With r2SCAN meta-GGA, we obtain for Ag5BiF8 [I-4m2] a valence-band hole effective mass within the ab plane of 9.4 mₑ and a c-axis hole mass mh,c of 8.0 mₑ.